Simulation summary

According to DFT (LDA), NiPt3Al8 (space group Pm-3m) has a density of states within about 0.4 eV of the Fermi level of 0.403 states/eV per atom.
At the DFT (LDA) level, As2CuO4 (space group P4/ncc) (remark: not the ground state) shows a density of states within about 0.4 eV of the Fermi level of 0.246 states/eV per atom, a spin polarisation near the Fermi level of 3.91 % and a largest spin moment on one atom of 0.400 μB.